Calculated properties

| compound | space group | case | theory | remark | result |
|---|---|---|---|---|---|
| Ag₃Pt | Pm3̄m | uniaxially strained by +1% along [001] | DFT-HSE06 | - | computed band-gap energy 0.0 eV |
| ordered Ge₀.₈₇₅Si₀.₁₂₅ | Cm | +4.5% shear, axes [100] and [010] | GFN1-xTB (tight binding) | - | lowest q = 0 optical phonon frequency ν_opt (minus sign if imaginary) 51.48 cm^-1 |
| Al₃RhSc₃Si₂ | P6̄2m | - | DFT-PBEsol | - | DOS within ~0.2 eV of EF 0.348 states/eV per atom; G_VRH 85.89 GPa; VRH Young's modulus 207.5 GPa; C11 216.2 GPa; C12 59.70 GPa; C13 75.41 GPa |
| SnGeSi₄ | Imm2 | - | DFT-r2SCAN | - | average electron effective mass 0.29 m_e |
| KRbO | P4₂/mmc | - | WC | doubtful: it includes the strain energy of another functional's geometry | formation energy -1.0 eV atom⁻¹ |
| Al₂SeSCl₂ | Pm | - | DFT (LDA) | - | enthalpy of mixing ΔH_mix from the P3m1 end members AlSCl and AlSeCl 2.628 meV/atom |
| wurtzite InAs | P63mc | +2% uniaxial strain along [11-20] | vdW-DF3-opt2 | - | lowest q = 0 optical phonon frequency ν_opt (minus sign if imaginary) 36.34 cm^-1 |
| PbCdSTe | Pmm2 | - | PET-OMAD-S (machine-learned potential) | - | lowest q = 0 optical phonon frequency ν_opt (minus sign if imaginary) 38.29 cm^-1 |
| ZnK₂Cs₂As₂ | R3̄m | cell parameters taken from Cs₂K₂ZnSb₂ | SOGGA | - | lowest q = 0 optical phonon frequency ν_opt (minus sign if imaginary) 33.58 cm^-1 |
| Hf2N2Te | P63/mmc | - | DFT-r2SCAN | - | volume 16 A^3/atom |
| MgMoBr6 | R-3 | - | DFT-PBEsol | - | K0 28 GPa |
| ZrAu | P4/mmm | on the lattice of TiAu | N12 | - | basal-plane ρλ 5.323 10⁻¹⁶ Ω m²; ρλ along the c-axis 7.318 10⁻¹⁶ Ω m² |